Simulation summary

At the DFT (PBEsol) level, the (0 0 1) facet of orthorhombic HfO₂ (hafnium(IV) oxide) (Pbca) (thickness t = 5.0 Å) shows an E_vac − E_CBM of 4.19 eV. In experiments on HfO2 (phase not stated), the electron affinity is 2.5 eV. According to PBEsol+D3, Se substituting for As in In5GaN4As2 (P31m) (1 in 6) has a calculated E_gap (HOMO-LUMO) of 0.000 eV. At the DFT (PBE) level, monoclinic Ta₃ZrC₄ (P2₁/m) shows a unit-cell parameter a of 7.841 Å, a unit cell dimension b of 3.199 Å, a cell parameter along the c axis of 7.850 Å, a density of 12.20 g/cm^3, a mean NN distance of 2.237 Å and a cell angle beta (conventional cell) of 109.5 deg. According to PET-OMat-S (machine-learned potential), tetragonal HgZn₃Na₄As₄ (I4̄2m) has an E_f of -0.34 eV per atom. According to PBE+D3(BJ), the point defect I_Se (site 2 of 6) in trigonal MoWSe₃Te (P3m1) (substitution level 1/18) (remark: doubtful: the moment doesn't fit the electron count, so bands are partly filled on this k-mesh) has a total magnetization of the cell of 0.625 μB and a largest local magnetic moment (spin contribution) of 0.127 μB. At the DFT (PBE) level, the neutral point defect Va_Si (next to 2 Si and 2 Sn) in tetragonal SnSi₃ (P4̄m2) (supercell of 32 atoms) shows an average displacement of first-nearest-neighbor atoms away from the defect site of -0.183 Å and a maximum host-atom displacement of 0.453 Å. At the PW91 level, a (101̄0)-oriented hexagonal CuScSi surface (P6̄2m) (thickness t = 11.0 Å) shows an electronic DOS in a window of about ±0.2 eV centered on the Fermi energy of 0.287 states/eV per atom. At the DFT (PBEsol) level, rhombohedral TaCu₃Se₃S (R3m) shows an E_f of -0.52 eV per atom.